DFT results

At the ωB97X-D3(BJ) level, the transition state of the gas-phase protolysis TaH3Cp2 + HBr → TaH2Cp2Br + H2 (singlet path) shows a hydrogen–hydrogen separation in the developing bond of 0.77 Å and a Mayer bond order of the forming H-H bond of 0.82.